Computed values

Formula	Case	Functional	Remark	Result
aminated monoclinic HfO2(001) with 3.8 × 10¹⁴ cm⁻² bridging NH2 and 3.8 × 10¹⁴ cm⁻² bridging OH	reaction O-H* + HfCl4 → O-HfCl3* + HCl at a full inhibitor layer of aniline (bound by aniline + NH2* → C6H6N* + NH3; 3.8 per nm²), less one molecule per cell,, 1.06 nm² surface unit cell, gas-phase pressure of 10 Pa	transition-state theory on ωB97M-V//r2SCAN+rVV10	not checked against measurements; from a constrained structure, not a true saddle; the products lie above the transition state; the slab has a lower form; with estimated vibrations	log10 of the net rate per site in s⁻¹, ignoring competing reactions (150 °C) -0.9; log10 of the net rate per site in s⁻¹, ignoring competing reactions (250 °C) 1.9; log10 of the net rate per site in s⁻¹, ignoring competing reactions (350 °C) 3.6
TiN(111), with a full layer of O in the places of the next N, and H on one O in three	reaction O-H* + Ru(acac)2(CO)2 → O-Ru(acac)(CO)2* + Hacac (Ru(acac)2(CO)2 = bis(acetylacetonato)dicarbonylruthenium), 1.62 nm² cell, gas at 10 Pa	transition-state theory on optB88-vdW//r2SCAN+rVV10	r2SCAN+rVV10 missed its lab check on sticking probabilities; from a constrained structure, not a true saddle; its electronic state is in doubt; with estimated vibrations	log10 of the net rate per site in s⁻¹, ignoring competing reactions (150 °C) -2.6; log10 of the net rate per site in s⁻¹, ignoring competing reactions (250 °C) -3.4; log10 of the net rate per site in s⁻¹, ignoring competing reactions (350 °C) -3.9; log10 of the net rate per site in s⁻¹, ignoring competing reactions (450 °C) -4.2
pristine Ru(0001)	reaction [C4H9Si]H* + Hf(NMe2)4 → [C4H9Si]Hf(NMe2)3* + HNMe2 (Hf(NMe2)4 = tetrakis(dimethylamido)hafnium) at a full inhibitor layer of butylsilane (bound by SiH3(nBu) → SiC4H10* + H2; 6.3 per nm²), less one molecule per cell,, 1.57 nm² surface unit cell, gas-phase pressure of 10 Pa	transition-state theory on rev-vdW-DF2//r2SCAN+rVV10	not checked against measurements; from a constrained structure, not a true saddle; the final products' energy is unknown; the reference layer relaxed to a lower form; with estimated vibrations	log10 of the net rate per site in s⁻¹, ignoring competing reactions (150 °C) -97.7; log10 of the net rate per site in s⁻¹, ignoring competing reactions (250 °C) -80.3; log10 of the net rate per site in s⁻¹, ignoring competing reactions (350 °C) -68.4
pristine Cu(111)	reaction CoCp(CO)2 → Co(CO)2* + C5H5* (CoCp(CO)2 = dicarbonyl(cyclopentadienyl)cobalt) at a full inhibitor layer of aniline (bound by aniline → C6H6N* + ½ H2; 5.4 per nm²), less one molecule per cell,, 1.48 nm² surface unit cell, gas-phase pressure of 10 Pa	transition-state theory on rev-vdW-DF2//r2SCAN+rVV10	not checked against measurements; a product has no bond to the surface, and might desorb; from a constrained structure, not a true saddle; the inhibitors move aside, over an unknown barrier; the product can fall back, so it assumes a further step that takes 1 s; with estimated vibrations	log10 of the net rate per site in s⁻¹, ignoring competing reactions (150 °C) -37.4; log10 of the net rate per site in s⁻¹, ignoring competing reactions (250 °C) -31.9; log10 of the net rate per site in s⁻¹, ignoring competing reactions (350 °C) -28.9
non-crystalline SiO2 with 4.1 surface OH groups per square nanometer	reaction O-H* + Y(MeCp)3 → O-Y(MeCp)2* + MeCpH (Y(MeCp)3 = tris(methylcyclopentadienyl)yttrium), 1.45 nm² surface unit cell, gas-phase pressure of 10 Pa	transition-state theory on rev-vdW-DF2//r2SCAN+rVV10	this method missed its lab check on sticking probabilities; one patch of a glass that a learned potential made; the slab has a lower form	log10 of the net rate per site in s⁻¹, ignoring competing reactions (150 °C) 4.1; log10 of the net rate per site in s⁻¹, ignoring competing reactions (250 °C) 4.0; log10 of the net rate per site in s⁻¹, ignoring competing reactions (350 °C) 3.4; log10 of the net rate per site in s⁻¹, ignoring competing reactions (450 °C) 2.7
bare W(110)	reaction [C6H6N]* + WF6 → F* + [C6H6N]WF5* at a full inhibitor layer of aniline (bound by aniline → C6H6N* + ½ H2; 2.7 per nm²), 1.48 nm² cell, gas at 10 Pa	transition-state theory on r2SCAN+rVV10	not checked against measurements; from a constrained structure, not a true saddle; the adsorbed precursor is ionized, so this holds only at about one per cell; the product can fall back, so it assumes a further step that takes 1 s; with estimated vibrations	log10 of the net rate per site in s⁻¹, ignoring competing reactions (250 °C) -4.0; log10 of the net rate per site in s⁻¹, ignoring competing reactions (400 °C) -5.9; log10 of the net rate per site in s⁻¹, ignoring competing reactions (550 °C) -7.1